Within rev-vdW-DF2, the band of the scissor of SiH2 bonded to Cl and Sn (one mode per cell) at the reacting site after the step SiH2Cl2(g) → SiH2Cl* + Cl* (at the two atoms of one dimer (bare Si and bare Sn)) on Si(001)-(2×1) slab with the remaining surface sites passivated by hydrogen (2.4 nm² supercell) (remark: the product may have lower forms) is found to have a harmonic wavenumber of 896 cm⁻¹.
Within r2SCAN+rVV10, a loss peak (mostly the O-H stretch of weakly hydrogen-bonded OH bonded to Si; the lower in wavenumber of 2 such) in the infrared difference spectrum (after less before, reacting groups only, field normal to the surface, 20 cm-1 line width) of the step Hf-O-H* + HfCl4 → Hf-O-HfCl3* + HCl (earlier: HfCl4 binds at O-H and loses Cl as HCl, then H2O replaces the grafted group's Cl with OH, releasing HCl (three times)) on hydroxylated (101) face of α-cristobalite SiO2 with 4.9 OH nm⁻² present as single silanols (1.6 nm² supercell) (remark: such values missed their lab check in r2SCAN+rVV10; the product may have lower forms) is found to have a harmonic wavenumber of 3676 cm⁻¹.